Calculated properties

## lithium calcium antimonide LiCaSb [Pnma]
DFT (r2SCAN) results
r2SCAN high-frequency relative permittivity: 9.06